Computed values

[LDA] AlB₃N₄ (Cm): volume per atom = 6.9 Å³ per atom